We ran PBEsol on HSE06 geometries on a vacancy of N next to interstitial H in beta-Si3N4 [P63/m] (charge +1, spin 1/2, on the N site with 3 Si at a mean 1.73 Å, about Cs symmetry) (remark: this charge is never the stable one) and found that its summed spin population Σρ(H) is 0.20 electrons, its summed spin population Σρ(N) is 0.31 electrons and its summed spin population Σρ(Si) is 0.48 electrons.
When a Hf atom (bonded to 6 O at 2.04 to 2.32 Å and 1 Pt at 3.44 Å; 3.3 Å into the amorphous HfO2 from the electrode's outer plane) in a stack of Pt(111)/amorphous HfO2/Pt(111) stack is calculated with PBEsol ΔSCF on r2SCAN geometries (remark: atoms' shifts narrowly missed their lab check; one small model of the interface; the stack has a lower, rebuilt form; the oxide's binding energies are probably too high), the Hf 4f binding-energy shift from gaseous HfF4 (Fermi-level reference for the solid, vacuum-level reference for the gas) is -9.16 eV.
When a surface O atom (bonded to Si, and to Mo of the adsorbate; 0.5 Å below the adsorbate-free surface's top heavy atom; one of 2 alike) beside the adsorbed product of the step O-H* + O-MoOCl3* → (O)2MoOCl2* + HCl (earlier: MoOCl4 binds at O-H and loses Cl as HCl) on amorphous SiO2 with 4.1 OH per nm² (coverage 0.69 per nm²) is calculated with PBEsol ΔSCF on r2SCAN+rVV10 geometries (remark: its lab check passed, but had no case like this; one small patch, and a learned potential made the glass; the surface is metastable, as it has a lower form; the product may have lower forms), the O 1s core ionization energy (relative to the vacuum level of the surface with no adsorbate, calibrated using one experimental peak) is 537.78 eV and the O 1s relative binding energy (substrate line set to zero) is -0.38 eV.
We ran rev-vdW-DF2 on an ordered monolayer of the alcohol C10H5F17O (R-OH → RO* + H*, R = 1H,1H,2H,2H-perfluorodecyl, H* on a surface anion) on bare Cu2O(111) (1.61 molecules per nm², 1 per cell) (remark: this kind of calculation missed its lab check; a non-stoichiometric surface may be more stable; protons moved, so the layer isn't quite the equation's product; includes a rearrangement of the surface; the reference surface relaxed to a lower form) and found that its monolayer thickness (top atom of the uncoated surface to top atom of the molecules, excluding H) is 7.1 Å.
We ran r2SCAN+rVV10 on a surface Cl atom (bonded to Ti; level with the surface's top heavy atom; one of 3 alike) of chlorinated rutile TiO2(110), with 2.6 terminal Cl and 2.6 bridging Cl per nm² and found that its length of the Cl–Ti bond is 2.21 Å.
When the dissociative (e,2e) reaction of gas-phase N2H leading to neutral N2 and the H⁺ ion (parent molecule: diazenyl radical) is calculated with r2SCAN-D4//ωB97X-D3(BJ) (remark: not checked against measurements; the neutral has a lower form), the thermochemical threshold at 0 K is 13.57 eV.
We ran HSE on a Zn_Si center in zinc blende Si0.5Ge0.5 (atomically ordered alloy, global-minimum geometry for each charge state q) (remark: not checked against measurements) and found that its relaxation volume for q = -2, E_F at the VBM is 3.8 Å3, its relaxation volume in charge state -2 with the Fermi level at the conduction band minimum is 9.5 Å3, its sensitivity of the defect formation energy to biaxial tensile strain in the (001) plane, charge state -2, electron chemical potential at the VBM is -26 meV/% and its first derivative of the defect formation energy with respect to tensile strain, [110] uniaxial stress, q = -2, Fermi level pinned at the top of the valence band is -13 meV/%.
We ran HISS on a Si dangling bond backed by two Si and one O near the SiO2/Si0.75Ge0.25(001) interface, with the Si0.75Ge0.25 strained to Si (0.7 Å into the Si0.75Ge0.25 from interface 2, total charge 0, reaction: Si-H → H in one of that atom's back bonds) (remark: one path at one site in one model; the same calculation in HSE06 missed its lab check) and found that its forward energy barrier is 2.18 eV, its E_TS − E_FS is 0.07 eV and its reaction energy is 2.11 eV.
We ran transition-state theory on RPBE with rev-vdW-DF2's prefactor on a lone Sn atom on otherwise adsorbate-free θ-TaN(0001) with Ta as the outermost layer (remark: the same calculation in r2SCAN+rVV10 missed its lab check on barriers) and found that its hopping rate per path in the easiest direction at 25 °C is 4.5e+09 s⁻¹, its hopping rate per path in the easiest direction at 100 °C is 1.5e+10 s⁻¹ and its hopping rate per path in the easiest direction at 250 °C is 5.9e+10 s⁻¹.
We ran r2SCAN with HSE06 band edges + a hydrogenic model with r2SCAN's band mass on Sb on Ti's site in cubic SrTiO3 [Pm-3m] (remark: the host's gap is unsure; this method missed its lab check) and found that its (+/0) level relative to the valence band maximum is 3.33 eV and its (+/0) level's depth below the conduction band minimum is 0.00 eV.
We ran transition-state theory on optB88-vdW//r2SCAN+rVV10 on the reaction hexyne → C6H9* + H* (by C-H scission, with the H going to the surface's N; hexyne = 3-hexyne) on bare (100) face of TiN (1.16 nm² supercell, gas pressure 10 Pa) (remark: r2SCAN+rVV10 missed its lab check on sticking probabilities; the product can fall back, so it assumes a further step that takes 1 s; with estimated vibrations) and found that its log10 of the site-normalized net reaction rate in s⁻¹ at 150 °C, with competing channels neglected is -9.7, its log10 of the site-normalized net reaction rate in s⁻¹ at 250 °C, with competing channels neglected is -10.4, its log10 of the site-normalized net reaction rate in s⁻¹ at 350 °C, with competing channels neglected is -10.9 and its log10 of the site-normalized net reaction rate in s⁻¹ at 450 °C, with competing channels neglected is -11.1.
When H2 adsorbed on Mo(321) already carrying 10.8 F adatoms per square nanometre (slab cell with a surface area of 1.11 nm²) is calculated with rev-vdW-DF2, the H–H bond length in the adsorbate is 0.75 Å.
When H migration by the interstitial mechanism in W [Pm-3n] (no tunneling) is calculated with r2SCAN + harmonic transition-state theory (remark: this method missed its lab check on activation energies), the log10 of the diffusion coefficient in m²/s at 100 °C is -10.6, the log10 of the diffusion coefficient in m²/s at 400 °C is -8.8, the log10 of the diffusion coefficient in m²/s at 800 °C is -8.0, the activation energy for diffusion from the Arrhenius slope at 400 °C is 0.29 eV and the base-10 logarithm of the Arrhenius prefactor for diffusion in m²/s at 400 °C is -6.6.
We ran PBEsol ΔSCF on HSE06 geometries on an O atom (bonded to 3 Al at 1.79 to 1.95 Å; 4.5 Å into the amorphous Al2O3 from the SiO2/Al2O3 interface nearest the channel's lower face) in a stack of Al2O3 on Si(001) with an interfacial SiO2 layer (remark: atoms' shifts narrowly missed their lab check; one small model of the interface; a final state kept from drawing electrons into an empty level; includes this model's interface dipole) and found that its shift in oxygen 1s binding energy from the average for atoms inside the amorphous SiO2 layer atop the channel is -0.40 eV, its initial-state component of the O 1s binding-energy shift, referenced to the average peak position inside the a-SiO2 on the channel's top surface is 0.06 eV and its screening contribution to the O 1s binding-energy shift, referenced to the average inside the amorphous SiO2 on top of the channel is -0.46 eV.
We ran HSE on an As atom (bonded to 4 Ga at 2.45 to 2.46 Å; 9.2 Å into the GaAs from the interface) in a stack of coherently strained Al0.25Ga0.75As on GaAs(001) (remark: one small model of the interface; the alloy is an ordered stand-in) and found that its q_As (IAO, ground state) is -0.08 e.
We ran r2SCAN+rVV10//rev-vdW-DF2 on the dissociation of Mo(NH3)(CO)2* into Mo(CO)2* and NH3* on Mo/N-terminated β-Mo2N(001) (remark: this method puts whole depositions too far uphill; the surface itself rearranges; the program warned about an electronic state) and found that its reaction energy at infinite separation of the adsorbed species is 0.16 eV.